Ti2ZnGe3 (space group Amm2, #38) was studied in ab initio molecular dynamics (r2SCAN, at a learned potential's melting point), where its volume per atom of the crystalline phase at the predicted melting temperature (DFT-MD) equals 16.39 A^3/atom.
Within ab initio molecular dynamics (r2SCAN, at a learned potential's melting point), SrPd2In (space group P63/mmc) is found to have a volume per atom of the crystalline phase at the predicted melting temperature (DFT-MD) of 24.72 A^3/atom.